Computed values

formula  space group  system  theory  remark  result
MgSn3O4  P4mm  at 0.5 GPa  revTPSS  -  hole effective mass mh* harmonically averaged over directions 0.868 m_0
C7H3ClN2O2  P-1  -  DFT (LDA)  doubtful  hole effective mass mh* harmonically averaged over directions 3.490 m_0
Mg2Cd3Se3Te2  R3m  -  r²SCAN+D3(BJ)  -  hole effective mass mh* harmonically averaged over directions 0.350 m_0
BaAu2SnSeO3  P1  -  DFT (r2SCAN)  doubtful  hole effective mass mh* harmonically averaged over directions 1.491 m_0
rubidium lithium zirconium fluoride RbLiZrF6  P312  -  hybrid DFT (HSE06)  doubtful  hole effective mass mh* harmonically averaged over directions 6.329 m_0
C2I4O2Pt2  C2/c  at 2 GPa  rVV10  -  hole effective mass mh* harmonically averaged over directions 1.565 m_0
MgBe4SSe4  R3m  +3% biaxial strain in the (10-10) plane, other dimensions held  DFT (r2SCAN)  -  hole effective mass mh* harmonically averaged over directions 0.626 m_0; elastic strain energy 17.74 meV per atom; ⟨σ∥⟩ (tension positive) 4.927 GPa
NbOI3  C2  -  rev-vdW-DF2  -  hole effective mass mh* harmonically averaged over directions 0.884 m_0
MgZnO2  I-42d  +1.5% biaxial strain in the (001) plane, other dimensions held  DFT (LDA)  -  hole effective mass mh* harmonically averaged over directions 0.956 m_0; elastic strain energy 4.541 meV per atom; ⟨σ∥⟩ (tension positive) 4.089 GPa
magnesium molybdenum nitride Mg3MoN4  Pmn2_1  +1.5% biaxial strain in the (010) plane, other dimensions held  MS-B86bl  doubtful  hole effective mass mh* harmonically averaged over directions 1.764 m_0
LiNO3  R-3c  -  DFT (PBEsol)  doubtful  hole effective mass mh* harmonically averaged over directions 3.521 m_0
Sb4TeSe3Cl4  P3m1  -2.4% biaxial strain in the (0001) plane  BEEF-vdW  -  hole effective mass mh* harmonically averaged over directions 1.157 m_0; elastic strain energy 5.500 meV per atom; ⟨σ∥⟩ (tension positive) -1.202 GPa
C12H4N2Te2  P-1  -  SG4  doubtful  hole effective mass mh* harmonically averaged over directions 3.159 m_0
Sc2GeO5  C2/c  +2% uniaxial strain along [010]  r²SCAN+rVV10  doubtful  hole effective mass mh* harmonically averaged over directions 2.681 m_0
Mo3SSe5  Cm  +1.5% biaxial strain in the (001) plane  GFN1-xTB (tight binding)  -  hole effective mass mh* harmonically averaged over directions 1.656 m_0
In2GeCl6  P-3m1  -  r²SCAN+rVV10  -  hole effective mass mh* harmonically averaged over directions 1.003 m_0